- holmium gallium garnet (HoGG), T = 300 K: DFT (r2SCAN) frequency below which heat is carried (50%) 46 cm-1, frequency below which heat is carried (90%) 86 cm-1
- MnPdPtIn [I-4m2]: DFT (r2SCAN) field gradient Vzz (Pt) -3.41 ×10²¹ V/m², field gradient's asymmetry (Pt) 0.76
- Ba2As [Cmce]: r2SCAN+rVV10 magnetic moment 0.0 μB per atom
- CaFeRuB2 [I-4m2]: r2SCAN+SOC magnetic anisotropy constant 0.22 MJ/m³, magnetic anisotropy energy 0.099 meV per magnetic atom, magnetic anisotropy field 1.7 T, magnetic hardness parameter 1.65, bound on the energy product 20 kJ/m³